According to the study of a defect (r²SCAN, against HSE06's band edges), interstitial Na in orthorhombic MgB7 (Imma, no. 74) has a mid-gap defect formation energy in the most favourable chemical-potential limit of 2.23 eV and an interstitial E_f at EF = Eg/2 (elemental chemical potential) of 2.20 eV.